DFT results

[PBEsol] SnSb2O6 [#146], R3 order with 80% unlike pairs: energy relative to the R3 order with 50% unlike pairs = 0.010 meV/atom